Calculated properties

PBEsol gives Au6Mn5 (Immm) (at 8 GPa) a longest distance from Au to its first shell of neighbours of 2.816 Å and a change in volume of -5.253 %.

PBEsol predicts that MnAu2Ag6 (P-1) has a longest distance from Au to its first shell of neighbours of 2.946 Å.

r2SCAN+D3(BJ) predicts that AuCl3 (P21/c) (under 2 GPa pressure) has a longest distance from Au to its first shell of neighbours of 2.346 Å and a change in volume of -10.04 %.

r2SCAN gives NiPtAu2Ag4 (Pm) (+1.5% isotropic strain within the (001) plane) a longest distance from Au to its first shell of neighbours of 2.942 Å and a strain normal to the (001) plane of -1.417 %.

HSE06 gives CdAuF5 (P-1) (-0.75% biaxial strain in the (001) plane) a longest distance from Au to its first shell of neighbours of 1.923 Å.

r2SCAN gives PtAuO2 (P2/m) (-3% uniaxial strain along [001]) a longest distance from Au to its first shell of neighbours of 3.306 Å and a mean transverse strain of 1.495 %.

r2SCAN predicts that CaLaAuSSe2 (Cmcm) (under 4 GPa pressure) has a longest distance from Au to its first shell of neighbours of 2.582 Å and a change in volume of -6.183 %.

r2SCAN gives Au2In2Sb (P-3m1) (+2% (0001) biaxial strain, out-of-plane dimension fixed) (remark: doubtful) a longest distance from Au to its first shell of neighbours of 3.035 Å.

PBEsol predicts that Na2AuCoO4 (Pm) (under 4 GPa pressure) has a longest distance from Au to its first shell of neighbours of 1.979 Å and a change in volume of -9.547 %.

r2SCAN predicts that ZrAu3 (Pmmn) (-3% isotropic strain within the (010) plane) has a longest distance from Au to its first shell of neighbours of 3.267 Å and a strain normal to the (010) plane of 4.763 %.

r2SCAN predicts that δ-AuSn (P63/mmc) (-2% isotropic strain within the (0001) plane) (remark: doubtful) has a longest distance from Au to its first shell of neighbours of 2.847 Å.

PBEsol predicts that Au2InBi2 (P21/m) (-0.8% isotropic strain within the (100) plane) has a longest distance from Au to its first shell of neighbours of 3.373 Å and a strain normal to the (100) plane of 1.040 %.